DFT results

[DFT (r2SCAN)] ZrNiAuAl (P63mc): site-projected magnetic moment of Ni = 0.14 μB
[r2SCAN+rVV10] NaCu2TeCl8 (P-1): electron DOS effective mass = 4.0 m₀, effective density of states in the conduction band at 300 K = 2e+20 per cm³, energy separation to the next conduction band of the same spin = 1.70 eV, energy distance to the bottom of the conduction band of opposite spin = 1.77 eV, hole effective mass = 1.5 m₀, DOS effective mass m*_DOS (holes) = 1.6 m₀
[DFT (r2SCAN)] Y3PdPt (P-1): palladium electric field gradient (V_zz) = -5.64 ×10²¹ V/m², EFG asymmetry (Pd) = 0.82, magnitude of the Pd quadrupole coupling constant = 90.0 MHz, highest-frequency Pd NQR line = 24.5 MHz
[DFT (r2SCAN)] trilithium hexahydroaluminate (Li3AlH6) (P21/c): m_h* (14° from a*) = 1.3 m₀, effective hole mass parallel to b = 2.8 m₀, hole effective mass at 14° from the c axis = 3.9 m₀
[DFT (r2SCAN)] LaY3Pt2 (Pmc21): elastic constant C11 = 99.4 GPa, elastic constant C12 = 62.3 GPa, elastic constant C13 = 48.3 GPa, elastic constant C22 = 97.4 GPa, elastic constant C23 = 49.4 GPa, elastic constant C33 = 96.6 GPa
[r2SCAN+rVV10] C10H12Cl4CoN2 (P-1): spacing between the uppermost valence band and the next one of like spin = 0.00 eV, energy spacing ΔE between the α- and β-spin valence-band tops = 0.93 eV
[DFT (r2SCAN)] GdTc2P2 (I4/mmm): resistivity–mean free path product along the worst axis = 14.5 ×10⁻¹⁶ Ω m², transport spin polarization P_t = 13 %
[r2SCAN+rVV10] K5LiAs2 (P63/mmc): electron band mass = 0.19 m₀